Simulation summary

Formula  Space group  System  Functional  Remark  Result
MgMoIr<sub>2</sub>  P4/mmm  platinum dopant on an iridium site, substitution level 1/16  vdW-DF  doubtful: it includes the strain energy of another functional's geometry  substitution energy E<sub>sub</sub> -0.43 eV
Mg6SeS2Te3  P31m  -  r2SCAN-L  -  E<sub>form</sub> -1.22 eV atom⁻¹